Simulation summary

| compound | space group | theory | result |
|---|---|---|---|
| barium bismuth scandium oxide Ba₃BiSc₂O₉ | #164 | r2SCAN | mean Bader effective charge QB of Ba 1.59 e; mean Bader effective charge QB of Bi 2.62 e; mean Bader effective charge QB of Sc 2.09 e; mean Bader effective charge QB of O -1.28 e |
| Ca-Ni-Al compound CaNi₄Al₈ | #139 | r2SCAN | mean Bader effective charge QB of Ca 1.27 e; mean Bader effective charge QB of Ni -2.14 e; mean Bader effective charge QB of Al 0.91 e |